DD-PBE0 on HSE06 geometries run on monoclinic HfO2 (P21/c), Lu on Hf's site next to Sn on Hf's site, charge 0, spin 1/2, about C1 symmetry, nucleus: Hf with 7 O at 2.03 to 2.21 Å, 2.21 Å from the atom with the most spin finished: net spin on the atom (in its Voronoi cell) = -0.005 electrons
PBEsol on HSE06 geometries run on Si, (Au_Si + Se_Si) complex, charge +2, spin 1/2, about Cs symmetry, nucleus: Si with 4 Si at 2.35 to 2.36 Å, 3.74 Å from the atom with the most spin finished: net spin on the atom (in its Voronoi cell) = 0.021 electrons
r²SCAN on HSE06 geometries run on GaN, Ta_Ga, charge +1, spin 1/2, about Cs symmetry, nucleus: Ta with 4 N at 1.98 to 2.05 Å, part of the defect and with the most spin finished: net spin on the atom (in its Voronoi cell) = 0.657 electrons
DD-PBE0 on HSE06 geometries run on alpha-quartz SiO2 (P3221), Mg on Si's site next to interstitial K, charge 0, spin 1/2, about C1 symmetry, nucleus: Si with 4 O at 1.60 to 1.63 Å, 1.63 Å from the atom with the most spin (remark: HSE06, which gave the structure, may spread the hole too far) finished: net spin on the atom (in its Voronoi cell) = -0.004 electrons
r²SCAN on HSE06 geometries run on monoclinic ZrO2, (Ga_Zr + F_i) complex, charge -1, spin 1/2, about C1 symmetry, nucleus: F with 3 Zr at 2.15 to 2.68 Å and 3 O at 2.38 to 2.45 Å, part of the defect, 2.38 Å from the atom with the most spin (remark: this charge is never the stable one) finished: net spin on the atom (in its Voronoi cell) = 0.001 electrons
PBEsol on HSE06 geometries run on rutile SnO2 (P42/mnm), Zn on Sn's site next to Zn on Sn's site, charge -3, spin 1/2, about Cs symmetry, nucleus: Sn with 6 O at 2.00 to 2.08 Å, 4.66 Å from the atom with the most spin (remark: a mean over unlike nuclei or directions; another electronic state than HSE06's) finished: net spin on the atom (in its Voronoi cell) = 0.001 electrons
r²SCAN on HSE06 geometries run on AlN, (Hf_Al + Sc_Al) complex, charge -1, spin 1, about Cs symmetry, nucleus: Sc with 4 N at 2.09 to 2.15 Å, part of the defect, 2.79 Å from the atom with the most spin finished: net spin on the atom (in its Voronoi cell) = 0.551 electrons
r²SCAN on HSE06 geometries run on beta-Si3N4, (C_Si + Ge_Si) complex, charge +1, spin 1/2, about C1 symmetry, nucleus: Si with 4 N at 1.73 Å, 1.73 Å from the atom with the most spin finished: net spin on the atom (in its Voronoi cell) = 0.004 electrons
PBEsol on HSE06 geometries run on GaAs, Cr_Ga, charge 0, spin 3/2, about C3v symmetry, nucleus: As with 4 Ga at 2.45 Å, 6.25 Å from the atom with the most spin, mean of 3 alike finished: net spin on the atom (in its Voronoi cell) = 0.003 electrons
DD-PBE0 on HSE06 geometries run on HfSiO4 (I41/amd), P on Si's site next to Si on Hf's site, charge 0, spin 1/2, about C1 symmetry, nucleus: Si with 3 O at 1.75 to 1.78 Å, part of the defect and with the most spin finished: net spin on the atom (in its Voronoi cell) = 0.609 electrons
r²SCAN on HSE06 geometries run on GaP, (N_P + O_P) complex, charge 0, spin 1/2, about Cs symmetry, nucleus: Ga with 4 P at 2.36 Å, 3.89 Å from the atom with the most spin, mean of 2 alike finished: net spin on the atom (in its Voronoi cell) = 0.019 electrons
PBEsol on HSE06 geometries run on monoclinic Ga2O3, (Ge_Ga + Mg_Ga) complex, charge +1, spin 1/2, on the Ga site with 4 O at a mean 1.84 Å and the Ga site with 6 O at a mean 2.00 Å, about C1 symmetry, nucleus: Ga with 4 O at 1.82 to 1.91 Å, 3.25 Å from the atom with the most spin finished: net spin on the atom (in its Voronoi cell) = -0.002 electrons